First-principles data

Y2RhSe [R-3m] | r²SCAN | E_f -1.38 eV per atom
BiNaS2 [#166] | r²SCAN | E_f -0.88 eV per atom
C8Hf2Sc6W [#162] | r²SCAN | E_f -0.67 eV per atom
CsHf3N5Sc [#160] | r2SCAN+rVV10 | E_f -1.79 eV per atom
Al2BeGaGeN5 [#36] | r²SCAN | E_f -1.05 eV per atom
ordered Hf0.125Ti0.875N [#225] | revTPSS | E_f -1.82 eV per atom
Ca8Cu7F32K [#65] | r2SCAN+U | E_f -3.07 eV per atom
Ca3GeSiSr [#31] | HSE | E_f -0.56 eV per atom
CsSi18Te18Zr18 [#139] | r2SCAN+rVV10 | E_f -0.90 eV per atom
Ca5LaNi9 [#157] | r2SCAN+rVV10 | E_f -0.09 eV per atom
CaCs2P2S6 [#14] | r2SCAN+rVV10 | E_f -1.23 eV per atom
NiCoO2 [R-3m] | r²SCAN | E_f -1.12 eV per atom